ordered In0.125Al0.875N (space group Cm, monoclinic), O_N center, an ordered alloy, on the 4b site with 3 Al + 1 In neighbours at a mean 1.92 Å / DD-RSH-CAM (remark: a lower state may be missing; a charge may not be stable; this method missed its lab check) / donor level (+/0) above Ev 4.74 eV / donor level (+/0) below Ec 0.48 eV / acceptor level (0/−) above Ev 4.85 eV / acceptor level (0/−) below Ec 0.37 eV
Sb on Se's site in free-standing monolayer 2H-WSe2 / r²SCAN+rVV10 (remark: such values missed their lab check) / donor level (+/0) above Ev -0.23 eV / donor level (+/0) below Ec 1.94 eV / ε(+1/0) vs. vacuum -5.58 eV / acceptor level (0/−) above Ev 0.54 eV / acceptor level (0/−) below Ec 1.16 eV / ε(0/-1) vs. vacuum -4.80 eV